DFT results

Task: estimate the hybrid DFT (HSE06) result for KNa2Nb2O2(PO4)3 (space group C2/c).
Answer: calculated min. direct gap 3.87 eV

Task: estimate the hybrid DFT (HSE06) result for AgReO4 (space group I41/a).
Answer: calculated min. direct gap 3.73 eV